According to HSE06 ΔSCF on r2SCAN+rVV10 geometries, a surface O atom (bonded to Si, and to Mo of the adsorbate; 0.3 Å below the adsorbate-free surface's top heavy atom) beside the adsorbed product of the step O-Mo(NtBu)2(NMe2)* → O-MoH(NtBu)2* + MeN=CH2 (earlier: Mo(NtBu)2(NMe2)2 binds at O-H and loses NMe2 as HNMe2) on α-cristobalite SiO2(101) with 4.9 single silanols per nm² (coverage 0.61 per nm²) (remark: its lab check passed, but had no case like this; the product may have lower forms) has a core-level O 1s binding energy (from the vacuum level of the adsorbate-free surface, calibrated to one measured line) of 536.52 eV and a core-level O 1s binding-energy shift (relative to the substrate's own line) of -1.43 eV.